First-principles data

| crystal | symmetry | case | method | result |
|---|---|---|---|---|
| Pa2Ni5B4 | Fmmm, no. 69 | - | the learned potential PET-OMATPES, at its own relaxed structure and not DFT's | volume V after geometry optimisation with a machine-learned force field 11.60 Å³/atom; MLFF-predicted E_form after MLFF relaxation -0.378 eV per atom; energy relative to competing phases from a machine-learning potential at its own optimized geometries 167 meV atom⁻¹ |
| LiCa2LuO4 | Fmm2, no. 42 | - | r2SCAN | cell volume per atom 12.8 Å³/atom |
| tetragonal CsAuCl3 perovskite | I4/mmm | start: r²SCAN | G0W0 from r²SCAN | minimum over k of E_c(k) − E_v(k) in r2SCAN-based G0W0 1.16 eV; minimum direct gap minus fundamental gap from G0W0 on top of r2SCAN 0.04 eV |
| caesium metaperiodate | I4_1/amd, no. 141 | - | r2SCAN | calculated smallest direct gap 3.60 eV |